Computed values

We ran HSE on regular As-As bond + S, near the Al2O3/In0.5Ga0.5As(001) interface, As-terminated (interface 1 (Al2O3 on the upper As-terminated In0.5Ga0.5As(001) face), 1.2 Å into the In0.5Ga0.5As) (remark: one site in one model; one charge is only metastable; this method missed its lab check) and found that its -1/-2 CTL relative to the In0.5Ga0.5As VBM is 0.67 eV.
We ran r²SCAN on a P vacancy decorated with F near the interface of a pseudomorphic In0.5Ga0.5As layer on InP(001) (2.3 Å deep in InP, measured from interface 1) (remark: one site in one model; includes a wider rearrangement of the stack; the same calculation in HSE06 missed its lab check) and found that its +2/0 CTL relative to the In0.5Ga0.5As VBM is 0.01 eV.